First-principles data

compound	symmetry	case	theory	remark	result
MgZnSe2	Pmc21	Cl substituting for Se (site 2 of 2), 1 in 16	HSE06	-	calculated widest gap near the Fermi level 2.794 eV; calculated gap between filled and empty levels 0.000 eV
β-TeI	-	antimony dopant on a tellurium site (5-fold site), 1 of 12 replaced	LDA	-	net spin moment of the cell 1 μB; largest spin moment on one atom 0.464 μB
(001)-oriented Fe₅Co₆Al surface	Immm, No. 71	t_film = 11.9 Å	r2SCAN	-	work function 5.0 eV
CsK2Au3C6	C2/m	-	HSE06	-	calculated band gap 3.1 eV
Ti₆AlInO₂	Amm2, No. 38	-	r2SCAN	-	density 5.343 g/cm³; mean distance to the nearest neighbour 2.220 Å; lattice constant a 8.672 Å; lattice constant b 3.039 Å; lattice constant c 10.87 Å; mean distance from In to its 11 nearest neighbours 2.902 Å
(101)-oriented NiAuIn₄ surface	P4/mmm, No. 123	t_film = 14.6 Å	HSE12	doubtful: it includes the strain energy of another functional's geometry	surface energy 0.8 J/m2
CoPd₂PtSe₆	R-3, No. 148	-	r2SCAN+rVV10	-	volume 19 Å³/atom
Y₅GaGe₃	Cm, No. 8	-	MACE-MPA-0 (machine-learned potential)	-	transverse speed of sound in a polycrystal 2.862 km/s; elastic Debye temperature 326.0 K
In2PbF4	I4/mmm	-	HISS+SOC	-	calculated band gap 1.2 eV
B2 PdAl	Pm-3m, No. 221	antimony dopant on a palladium site, 1 of 16 replaced	r2SCAN	doubtful	substitution energy 3.6 eV
Mn₃O₄	I4₁/a, No. 88	-	r2SCAN	-	lattice constant a 6.115 Å; lattice constant c 8.247 Å
KTlSe2	I4/mcm	(100) surface, 12.0 Å film	HSE06	-	electron affinity 4.0 eV